{"formula": "hexagonal IrAl3 (11-20) surface", "sg": "P63/mmc, no. 194", "xc": "r²SCAN", "non-dissociative CO adsorption energy with the r2SCAN functional [eV]": -1.36}
{"formula": "rhombohedral Hf2NiAl3 (10-11) surface", "sg": "R-3m, no. 166", "xc": "r²SCAN", "non-dissociative CO adsorption energy with the r2SCAN functional [eV]": -2.72}